According to HSE, interstitial C near the interface of SiO2 on 4H-SiC(1-100) (5.1 Å into the amorphous SiO2 from interface 2, bonded to 1 O + 1 Si at charge +2, bonded to 1 O + 2 Si at charge -2) (remark: one site in one model; one charge is only metastable; includes a wider rearrangement of the stack; its depth differs with its charge; this method missed its lab check) has a Fermi level above the 4H-SiC VBM at which charge states 0 and -1 have equal formation energy of 3.63 eV, an EC − E(0/-1) for 4H-SiC of -0.50 eV, a 0/-1 CTL referenced to the VBM of amorphous SiO2 of 5.99 eV, an energy from the 0/-1 transition level up to the amorphous SiO2 CBM of 1.48 eV, a Fermi level above the 4H-SiC VBM at which charge states -1 and -2 have equal formation energy of 4.61 eV and an EC − E(-1/-2) for 4H-SiC of -1.48 eV.